DFT results

Within DFT (LDA), parallel bilayer MoSi₂N₄, AbBcBbA BcCaCcB → AbBcBbA CaAbAaC sliding (under a vertical pressure of 2 GPa, sites lettered from the bottom, anions in capitals) (remark: not checked against measurements) is found to have a monolayer (1L) 2D stiffness C11 of 560.1 N/m and a monolayer (1L) 2D stiffness C12 of 168.8 N/m.